Computed values

crystal; space group; case; functional; remark; result
H-precovered GaN(0001̄); -; neutral Si atom on Ga's site, 3/4 ML H, 1.05 nm² supercell; r²SCAN+rVV10; "its electronic state is in doubt; the polar slab has an unscreened field"; bond length averaged over all bonds from a second-atomic-layer Si atom to the host lattice 1.77 angstrom
α-cristobalite SiO₂(101) with 4.9 Q³ silanols/nm²; -; adsorbed product of the step O-HfBr3* + H2S → O-HfBr2(SH)* + HBr (earlier: HfBr4 binds at O-H and loses Br as HBr), coverage 0.61 × 10¹⁴ cm⁻²; r²SCAN on r²SCAN+rVV10 geometries; the product may have lower forms; ΔVL on adsorption with respect to the adsorbate-free substrate 0.46 eV
T-phase (P42/nmc) ZrO₂ (001) film with 6 layers of metal ions and vacuum on both sides; -; 4 adsorbed H₂O per face per 26 Å² surface unit cell, indices based on a 3.6 × 3.6 × 5.2 Å unit cell; r²SCAN+rVV10; "not checked against measurements; it may have no barrier to the lower form; only metastable"; "energy measured from the monoclinic (P21/c) bulk and a reservoir of free H₂O at 0 K -185.0 meV per cation; E_rel with respect to the lowest minimum located for this film 52 meV per cation"
SiH₄ adsorbed on germanium (100)-(2×1) terminated with one Cl per dimer atom; -; non-dissociative adsorption, θ = 0.78 nm⁻²; r²SCAN+rVV10; -; "surface deformation energy 0.00 eV; adsorbate distortion energy 0.00 eV; interaction term of the adsorption energy, with adsorbate and surface in their deformed geometries -0.13 eV; dispersion component of the adsorption energy from the nonlocal correlation functional -0.09 eV; ΔZPVE upon adsorption 0.02 eV; highest harmonic wavenumber of the adsorbate 2246 cm⁻¹"
(Zn, Si)-codoped w-AlN with Zn on 16.7% and Si on 16.7% of cation sites; -; (0001) thin film under 0% biaxial strain, one quasirandom Al₃₂Zn₈Si₈N₄₈ supercell; r²SCAN+rVV10; -; "ρ 3.803 g/cm3; effective polar phonon frequency perpendicular to c 639 cm⁻¹; effective polar phonon frequency along c 603 cm⁻¹"
HfZrO4; P-1; Er on Zr's site, an ordered alloy, in the growth that favours it most, with chemical potentials relative to the elements of -8.1 eV for Er and -9.04 eV for Zr; r²SCAN with HSE06 band edges; "the guest's 4f shell is frozen; not checked against measurements"; "charge-state +1 formation energy (EF at the VB maximum) 1.17 eV; charge-state -1 formation energy (EF at the VB maximum) 2.62 eV; formation energy with the Fermi level at midgap -0.07 eV"
complexation equilibrium [Cu(H₂O)₄]⁺ + C₃H₃N₂⁻ ⇄ [Cu(C₃H₄N₂)(OH)] + 3 H₂O in water; -; ligand, in any protonation state: imidazole; PBE0-D3(BJ)/SMD//B3LYP-D4 with 12 explicit outer waters; "the same calculation in ωB97M-V/SMD missed its lab check; the method's mean absolute error on like measurements is 2.2 log units"; log10 of the complex formation constant at 25 °C 13.2
LiRhSn₄; I4/mcm, no. 140; relaxed using the r2SCAN functional; r²SCAN+SOC; -; mean Fermi velocity vF 7.05 ×10⁵ m/s
*CNH₂ → *CNH + *H on TaSi₂(101̄2) (Si-terminated); -; -; rev-vdW-DF2; "this method missed its lab check; the surface itself rearranges"; transition-state energy relative to the adsorbed reactant 1.01 eV
the reaction CHOH* → CH* + OH* on Si-terminated C54-TiSi2(111); -; -; harmonic transition-state theory on RPBE//rev-vdW-DF2; -; "log10 of the forward rate constant in s⁻¹ at 200 °C 9.6; log10 of the forward rate constant in s⁻¹ at 300 °C 10.2; log10 of the forward rate constant in s⁻¹ at 400 °C 10.7; log10 kb (s⁻¹ per site, unit coverages) at 300 °C -3.2"
alpha-Al₂O₃; -; sulfur hopping between interstitial positions, path: the lowest for long-range travel, charge +2; r²SCAN; "a rival form or path lies close; not checked against measurements"; "lowest eigenvalue of the saddle-point elastic dipole tensor relative to the orientation-averaged ground state (positive for lattice expansion) -9.7 eV; intermediate principal value of the saddle-point elastic dipole tensor relative to the orientation-averaged ground state (positive = expansive) -1.5 eV; largest eigenvalue of ΔPij = Pij(saddle) − ⟨Pij(ground state)⟩ averaged over orientations (positive for lattice expansion) 24.8 eV"
WSi2; I4/mmm; cleavage on the (112) plane, C11b structure, cut between atomic planes 0.67 Å apart, with Si outermost on both sides; r²SCAN; -; "cleavage stress σ at an opening of 1.05 Å (unrelaxed) 36.4 GPa; cleavage stress σ at an opening of 1.4 Å (unrelaxed) 20.4 GPa; cleavage stress σ at an opening of 1.9 Å (unrelaxed) 7.16 GPa; cleavage stress σ at an opening of 2.6 Å (unrelaxed) 2.35 GPa; cleavage stress σ at an opening of 3.6 Å (unrelaxed) 0.76 GPa"
(Ca, Ti)-codoped w-AlN with Ca on 16.7% and Ti on 16.7% of cation sites; -; single-domain, fully relaxed Al₃₂Ca₈Ti₈N₄₈ supercell, one special quasi-random structure; DFT-LDA; the same calculation in r2SCAN+rVV10 missed its lab check; "piezoelectric strain constant d33 13.0 pm/V; piezoelectric strain constant d31 -5.2 pm/V; piezoelectric strain constant d15 -3.9 pm/V; d33,f piezo coefficient of a clamped thin film (c-axis direction) 7.58 pm/V"
RuAl; Pm3̄m, no. 221; self-supporting film (orientation (110), thickness 1.05 nm), 5 layers of atoms, upper face decorated with ordered hydrogen adatoms at an areal density of 7.9 nm⁻²; r²SCAN; "not checked against measurements; magnetic here, unlike the bulk, perhaps spuriously"; E_ads per H atom (vs. ½ H₂, negative = exothermic, ZPE excluded) -0.80 eV
gaseous MnCl(CO)2⁻; -; quartet, anion of: dicarbonylchloromanganese; PBE0-D3(BJ)//ωB97X-D3(BJ); "the doublet is spin-contaminated, so the true gap may differ much; a ground state's spin is unsure"; doublet-state electronic energy with respect to the quartet state 0.31 eV
Sb_W point defect in suspended monolayer 2H-WSe₂; -; -; HSE; "r2SCAN+rVV10 and HSE06 give different structures; such sites, shapes and spins missed their lab check"; "nearest-neighbor Sb–Se distance in charge state -1 2.65 angstrom; net atomic charge of Sb from Bader analysis, charge state -1 1.27 e"
amorphous form of Ga₂O₃; -; "O atom (neighbours Ga at 1.86 Å (which has 4 O), Ga at 1.93 Å (5 O), Ga at 2.02 Å (5 O); 2.68 Å from the defect) at an O vacancy holding one H (charge 0; as H on metal; the missing O was bonded to 3 Ga; nearest metals Ga at 1.4 Å, Ga at 1.8 Å, Ga at 2.6 Å, Ga at 3.4 Å and Ga at 3.5 Å)"; LAK on r²SCAN geometries; "a learned potential made the glass; this form is never the stable one in HSE06"; "site-projected s spin magnetisation (PAW sphere) 0.011 electrons; p-orbital spin population in the atom's PAW sphere 0.122 electrons"
reaction Os(OH)(g) + e⁻ → Os⁻(g) + OH(g); -; -; ωB97M-V//ωB97X-D3(BJ); not checked against measurements; thermochemical threshold at 0 K 2.82 eV
polar orthorhombic (Pca21) Hf0.5Zr0.5O2 with C on 3.12% of the cation sites; -; stress-free, one quasi-random Zr16Hf15CO64 cell, uniform polarization reversal through the tetragonal structure; r²SCAN+rVV10; the tetragonal structure is distorted; "transition-state volume per cation 33.48 Å^3; calculated electronic band gap (at the transition state) 4.65 eV"
amorphous Ga-Zn mixed oxide with a molar Ga-to-Zn ratio of 1:5; -; "O atom (neighbours Ga at 1.81 Å (which has 3 O), Zn at 2.00 Å (4 O), Zn at 2.01 Å (4 O), Zn at 2.16 Å (4 O); 2.85 Å from the defect) at an O vacancy (charge +1; the missing O was bonded to 2 Ga and 1 Zn; nearest metals Ga at 1.6 Å, Zn at 1.8 Å, Ga at 2.1 Å, Zn at 3.4 Å and Zn at 3.4 Å)"; LAK on r²SCAN geometries; "a learned potential made the glass; this form is never the stable one in HSE06"; "site-projected s spin magnetisation (PAW sphere) 0.003 electrons; p-orbital spin population in the atom's PAW sphere 0.066 electrons"
Si at the Σ11 (113)[11̄0] symmetric tilt grain boundary in bcc Mo; -; Γ = 1/0.99 atoms/nm²; r²SCAN; only its sign was checked against measurements; "effect of solute on work of separation, per solute atom, Rice-Wang (positive = cohesion-enhancing, negative = embrittling), without solute rearrangement to other surface sites -0.26 eV; ΔW_sep (solute at its as-cleaved surface site) -0.04 J m⁻²"
amorphous In-Ga-Zn oxide (In:Ga:Zn = 1:1:2); -; "O atom (bonded to 2 In and 2 Zn; 3.57 Å from the defect) at an O vacancy holding one H (charge +1; as H on metal; the missing O was bonded to 2 In and 2 Zn; nearest metals Zn at 1.8 Å, In at 2.1 Å, In at 2.3 Å, Zn at 2.5 Å and In at 3.1 Å)"; r²SCAN; "such values missed their lab check; a learned potential made the glass"; "¹⁷O quadrupolar coupling constant C_Q -1.73 MHz; EFG asymmetry parameter η 0.30"
Rh(CH₂CHCH₂)(CO)₂ + O → Rh(CO)₂ + CH₂CHCH₂O reaction with all species adsorbed on Rh(111); -; -; harmonic transition-state theory on optB88-vdW//rev-vdW-DF2; "the same calculation in rev-vdW-DF2 missed its lab check on barriers; the saddle is only one stage's, and another may be higher; DFT didn't follow the whole path"; "log10 of the forward rate constant in s⁻¹ at 200 °C, per site at unit coverages -3.5; log10 of the forward rate constant in s⁻¹ at 300 °C, per site at unit coverages -0.6; log10 of the forward rate constant in s⁻¹ at 400 °C, per site at unit coverages 1.5; log10 kb (s⁻¹ per site, unit coverages) at 300 °C 5.9"
ZnInGaO₄; R3m, no. 160; ordered structure model, directionally averaged; HSE06 (partly with r²SCAN force constants) + Boltzmann transport (3- and 4-phonon and isotope scattering); "not checked against measurements; the real, disordered material conducts heat much less well"; "κL at 200 K 44.9 W/mK; κL at 300 K 25.4 W/mK; κL at 400 K 17.7 W/mK; κL at 600 K 11.0 W/mK"
CoSi₂(111) (bare, Si-Co-Si termination); -; "N atom (bonded to 2 C and Hf, and to Si of the surface; one of 3 alike) of intact adsorbed Hf(NMe2)4, coverage 0.91 × 10¹⁴ cm⁻²"; r²SCAN ΔSCF on r²SCAN+rVV10 geometries; its lab check passed, but had no case like this; N 1s binding energy (referenced to the Fermi level, calibrated to one measured line) 398.94 eV
the gas-phase reaction Ir(MeCp)(cod) → Ir(cod) + MeCp; -; cod: 1,5-cyclooctadiene; CCSD(T)//PBE0-D3(BJ); not checked against measurements; enthalpy change for the reaction at 298 K 481.8 kJ mol⁻¹
Si; Fd3̄m, no. 227; ordered alloy with C substituting for 1 of 16 Si atoms, cell formula Si₁₅C, SG F4̄3m, charge 0, tensile axis [111], other σij = 0; r²SCAN; -; "stored elastic energy at 1% elongation 1.2 meV/atom; stored elastic energy at 2.5% elongation 7.2 meV/atom; stored elastic energy at 5% elongation 27.9 meV/atom; stored elastic energy at 7.5% elongation 60.1 meV/atom; stored elastic energy at 8.8% elongation 79.6 meV/atom; stored elastic energy at 10% elongation 100.6 meV/atom"
HfAuGa; P6̄m2, no. 187; relaxed using the r2SCAN functional; LAK + Boltzmann transport with a constant mean free path; "the same calculation in r2SCAN missed its lab check; the mean Hall coefficient's sign depends on the scattering that is assumed"; "ordinary Hall effect (OHE) coefficient in a weak a-axis magnetic field at 295 K (negative for electrons) -20.1 ×10⁻¹⁰ m³/C; ordinary Hall coefficient R0 in the low-field limit (T = 295 K, H ∥ c, negative for electrons) 23.2 ×10⁻¹⁰ m³/C; direction-averaged ordinary low-field Hall coefficient RH at 295 K (negative for electrons) -5.69 ×10⁻¹⁰ m³/C"
bare Ir(111); -; "C atom (bonded to 2 H and 2 C; one of 2 alike) of intact adsorbed Ru(EtCp)2, coverage 0.98 per nm²"; RPBE ΔSCF on r²SCAN+rVV10 geometries; "its lab check passed, but had no case like this; partly dissociated, with a bond stretched by over 18%; at best metastable, as a reacted form is lower; the hole is probably overscreened in this small cell; a charge-transfer final state, so the main line may lie higher"; C 1s binding energy (referenced to the Fermi level, calibrated to one measured line) 285.81 eV
Al2Sc; Fd-3m; jump of one host Al atom into a neighboring Al vacancy, 2.67 Å jump with fractional vector 0, 0.25, 0.25; RPBE + a wind-force scattering model; "the same calculation in r2SCAN missed its lab check; its sign is often wrong in transition metals"; K (= Z*w·ρ, j ∥ jump direction, negative along the electron flow) -179 μΩ cm
amorphous In-Ga mixed oxide with a molar In-to-Ga ratio of 1:2; -; O atom (bonded to 1 In and 2 Ga at 1.89 to 2.07 Å), quenched structure 2, no defects; HSE06 on r²SCAN geometries; "such values missed their lab check; a learned potential made the glass"; ¹⁷O quadrupolar coupling constant C_Q 5.82 MHz
the reaction PH* → H* + P* on Si-terminated Mo3Si(110); -; -; r²SCAN+rVV10//rev-vdW-DF2; the same calculation in rev-vdW-DF2 missed its lab check; transition-state energy relative to the adsorbed reactant 0.23 eV